DFT results

Calculations on AgCN [R3m] with rVV10 yield an electron effective mass of 0.62 m0.